Simulation summary

According to PW91, wurtzite SiC (started as wurtzite) (remark: doubtful: it includes the strain energy of another functional's geometry) has an energy relative to the P63mc structure of 3.72 meV/atom.
According to DFT (PBE), hexagonal ZnS (started as wurtzite) has an energy relative to the P63mc structure of 1.41 meV/atom.